According to DFT (PBEsol), Si2CGe [Cm, no. 8] (remark: doubtful) has a lattice parameter along the a axis of 18.53 angstrom and a unit-cell edge length b of 3.402 angstrom.
At the PBE+U level, BaMn2Ge2O8 [P-1, no. 2] shows a lattice parameter along the a axis of 5.289 angstrom, a unit-cell edge length b of 5.361 angstrom and a lattice parameter c of 8.488 angstrom.
At the MACE-MPA-0 (machine-learned potential) level, A-La2O3 (-3% equibiaxial strain in (11-20)) shows an E_strain of 12.88 meV atom⁻¹ and an average of the two in-plane principal stresses (tension taken as positive) of -4.295 GPa.
At the HSE06@PBE level, Hf2SnGeO8 [Immm] shows a calculated minimum direct energy gap of 3.838 eV.
At the DFT (PBEsol) level, TiSi2GeO8 [P-1, no. 2] shows a cell volume per atom of 9 Å³ per atom.
According to DFT (PBEsol), ordered Si0.5Sn0.5 [P63mc, no. 186] has a heat of formation of 0.1 eV/atom.
At the r2SCAN meta-GGA level, Fe4CoNi [Pm, no. 6] shows a magnetic moment of 2.2 μB per atom.
At the HSE06 hybrid DFT level, PbCd2S3 [Cc, no. 9] (Cc-ordered) shows a calculated band gap of 2.6 eV.
According to DFT (PBEsol), TlCaF3 [Pm-3m, no. 221] (cell parameters taken from CsCaF3) has an isotropic shear modulus μ (Hill approximation) of 22.79 GPa, an E_VRH of 58.66 GPa, a C11 of 95.87 GPa, a C12 of 20.80 GPa and a C44 of 16.13 GPa.
At the MEAM (force field) level, CsCl-type LiMg (at a pressure of 1.5 GPa) shows a cell volume per atom of 19 Å³ per atom.
At the PBE0 level, GeSi2O6 [C222, no. 21] (at a pressure of 3 GPa) shows a calculated band gap of 7.2 eV.
At the rVV10 level, Ti3NbO8 [P2/m, no. 10] (+3% equibiaxial strain in (100)) shows an E_strain of 16.53 meV atom⁻¹ and an average of the two in-plane principal stresses (tension taken as positive) of 7.917 GPa.